Compound & Theory & Remark & Calculated insulator gap [eV] \\
\hline
amorphous Ta$_{0.8}$Zr$_{0.2}$O$_{2.4}$/indium arsenide stack & dielectric-dependent PBE0 & a learned potential made the glass; this method failed its lab check & 5.563 \\
amorphous Nb$_{0.8}$Si$_{0.2}$O$_{2.4}$/gallium phosphide stack & dielectric-dependent PBE0 & a learned potential made the glass; this method failed its lab check & 5.695 \\
amorphous Ca2Nb2O7 on Si & dielectric-dependent PBE0 & a learned potential made the glass; this method failed its lab check & 6.002 \\
amorphous aluminum nitride/indium arsenide stack & dielectric-dependent PBE0 & a learned potential made the glass; this method failed its lab check & 3.638 \\
amorphous Tm$_{0.7}$Al$_{0.3}$O$_{0.91}$N$_{0.39}$/silicon stack & dielectric-dependent PBE0 & a learned potential made the glass; this method failed its lab check; 4f levels left out & 4.201 \\
amorphous Ga0.5Y0.5O1.29N0.14 on GaN & dielectric-dependent PBE0 & a learned potential made the glass & 4.754 \\
amorphous strontium oxide/Ga$_2$AsSb stack & dielectric-dependent PBE0 & a learned potential made the glass; this method failed its lab check & 4.125 \\
amorphous Y$_{0.6}$Ge$_{0.4}$O$_{1.7}$/4H-SiC stack & dielectric-dependent PBE0 & a learned potential made the glass & 5.757 \\
amorphous Lu$_{0.7}$Y$_{0.3}$O$_{1.29}$N$_{0.14}$/gallium nitride stack & dielectric-dependent PBE0 & a learned potential made the glass & 4.308 \\
amorphous Be$_{0.8}$Y$_{0.2}$O$_{1.1}$/gallium arsenide stack & dielectric-dependent PBE0 & a learned potential made the glass; this method failed its lab check & 7.225 \\
amorphous Si0.9Hf0.1O1.45N0.36 on 4H-SiC & dielectric-dependent PBE0 & a learned potential made the glass & 7.585 \\
amorphous lanthanum niobate/silicon stack & dielectric-dependent PBE0 & a learned potential made the glass; this method failed its lab check & 5.364 \\
amorphous Hf$_{0.7}$Ta$_{0.3}$O$_{2.15}$/1L molybdenum disulfide stack & dielectric-dependent PBE0 & a learned potential made the glass; this method failed its lab check & 5.764 \\
amorphous Hf$_{0.8}$Y$_{0.2}$O$_{1.38}$N$_{0.35}$/gallium nitride stack & dielectric-dependent PBE0 & a learned potential made the glass & 4.763 \\
amorphous SiO2 on monolayer MoTe2 & dielectric-dependent PBE0 & a learned potential made the glass; this method failed its lab check & 9.830 \\
amorphous B2O3 on SiGe3 & dielectric-dependent PBE0 & a learned potential made the glass; this method failed its lab check & 10.384 \\